- Ba2O9SrTi3 (space group No. 25), -1% strain applied along the [010] axis: rigid-ion Morse (force field) (remark: doubtful) energy relative to the unstrained cell 0.584 meV/atom, uniaxial stress, positive in tension -1.498 GPa
- vanadium mononitride (VN) (space group No. 194): PET-OMat-S (machine-learned potential) energy relative to the rocksalt structure -64.35 meV/atom
- CuGeO2 (space group No. 99), P = 1 GPa: LDA density of states within about 0.2 eV of the Fermi level 0.301 states/eV per atom, mean Fermi velocity 4.181 10⁵ m/s
- ordered Cd0.5Hg0.5Br2 (space group No. 12), constrained to the CdHgCl4 lattice: LDA (remark: doubtful) mean electron effective mass 0.38 m_e
- ordered Al0.25In0.75P0.25As0.75 (space group No. 6), P = 3 GPa: PBE longest distance from P to its first shell of neighbours 2.559 Å, change in volume -4.641 %
- body-centered cubic iridium: r2SCAN (remark: doubtful) net magnetic moment 0.76 μB/atom
- 4H-silicon carbide: r2SCAN+D3(BJ) (remark: doubtful: it includes the strain energy of another functional's geometry) energy relative to the R3m structure 0.16 meV/atom
- CuFePt3Ni3 (space group P-4m2): RPBE density of states within about 0.2 eV of the Fermi level 0.826 states/eV per atom, spin polarisation near the Fermi level -40.45 %, largest spin moment on one atom 3.103 μB
- ordered AlP0.5As0.5 (space group No. 160), +1.2% [0001]/[1-100] shear strain: PBE computed band gap 1.34 eV
- ordered Hf0.25Zr0.25Ti0.5GeSi (space group No. 21): r2SCAN lattice constant a 8.646 Å, lattice constant b 8.848 Å, lattice constant c 5.032 Å, density 6.628 g/cm³, mean distance to the nearest neighbour 2.628 Å, shortest distance from Ti to its first shell of neighbours 2.654 Å
- S8Sn3Zr (space group No. 166), under uniaxial strain of +1.6% in the [0001] direction, other dimensions fixed: HSE03 computed band gap 1.27 eV
- η-Cu2In, P = 6 GPa: PBE volume 14.7 Å³/atom
- Si2GeSn (space group P3m1), -1.5% biaxial strain in the (0001) plane: PBE (remark: without LO-TO splitting) highest zone-center phonon frequency 373 cm-1
- Pb2ZrRuO6 (space group P4/mmm): PBE volume 13.7 Å³/atom
- NaBi (space group P4/mmm), at 0.5 GPa: PBEsol volume 27.4 Å³/atom
- Co2FeMn3O8 (space group No. 166): PBE+U formation energy -1.75 eV/atom